When Sc on Sn's site in rutile SnO2 (space group P42/mnm) (charge +1, spin 1, about C2v symmetry, nucleus: Sn with 6 O at 2.04 to 2.07 Å, 4.73 Å from the atom with the most spin, mean of 2 alike) is calculated with DD-PBE0 on HSE06 geometries (remark: the isotropic part lacks core polarization), the isotropic ¹¹⁹Sn hyperfine coupling constant A_iso is 5.60 MHz and the anisotropic part (A∥ − a)/2 of the ¹¹⁹Sn hyperfine interaction is 0.08 MHz.